We ran PBEsol on Cs2Ca2H2Cl3F (C2/m) and found that its energy difference ΔE with respect to the Fmmm ordered configuration is -0.690 meV/atom. When orthorhombic In2Au4SbBi (F222) is calculated with rMS-RPBEl (remark: doubtful: it includes the strain energy of another functional's geometry), the energy difference ΔE with respect to the Fmmm ordered configuration is 3.330 meV/atom.